First-principles data

DFT-HSE06 predicts that the (100) surface of BeHg3S4 in I-42m (8.4 Å film) has an EA of 5.06 eV.
DFT-r2SCAN gives the orthorhombic silver selenate(0 0 1) surface in No. 70 (12.5 Å film) an EA of 5.38 eV.
optB88-vdW gives the Sb_Hg defect (next to 1 Se and 3 Te) in trigonal Cd₄Hg₂Se₃Te₃ in No. 156 (1 in 6) (remark: doubtful: it includes the strain energy of another functional's geometry) a substitution energy E_sub of 1.67 eV.
DFT-PBEsol gives the Ga_Si defect in tetragonal PtAl₄Si in No. 123 (1 in 4) a density of states within about 0.4 eV of the Fermi energy of 0.288 states/eV per atom.
MACE-MPA-0+D3(BJ) (machine-learned potential) predicts that the neutral V_S defect (site 2 of 3) in monoclinic ordered InTe₀.₂₅Se₀.₃₇₅S₀.₃₇₅ in No. 6 (32-atom cell, from the pure elements) has a ΔE_f of 2.63 eV.
DFT-PBEsol predicts that Se substituting for Sb (next to 3 Ca, 1 Hf and 2 Zr) in Ca2HfZrSb4 in P2/m (1 in 16) has a substitution energy E_sub of -1.45 eV.
DFT-r2SCAN predicts that monoclinic Sr₂ScBiO₆ in No. 14 has a theoretical lowest direct bandgap of 2.720 eV.
DFT-PBEsol predicts that Li5CuO4 in P-1 has a softest optical mode frequency at q = 0 (negative if unstable) of 164.7 1/cm.